Formula; Case; Theory; Remark; Mean Born dynamical charge of tantalum in the a direction [e]; Average Ta Born charge Z* parallel to b [e]; Mean Ta Born charge Z* parallel to the c axis [e]; Mean Born dynamical charge of oxygen in the a direction [e]; Average O Born charge Z* parallel to b [e]; Mean O Born charge Z* parallel to the c axis [e]
anatase TiO2 with 1 Al for Ti and 1 Ta for Ti in 8 formula units; lowest arrangement found, stress-free, space group P-42m, the ideal anatase cell's axes a ≤ b; PBEsol on r2SCAN+rVV10 geometries; not checked against measurements; 5.82; 5.82; 7.19; -3.03; -3.03; -2.69
perovskite SrHfO₃ supercell of 8 formula units with 2 Hf replaced by Ta and 1 Sr removed; stress-free P1 cell, most stable ordering found, pseudocubic frame with a ≤ b ≤ c; PBEsol on r2SCAN+rVV10 geometries; not checked against measurements; 7.12; 7.04; 7.10; -2.80; -2.79; -2.84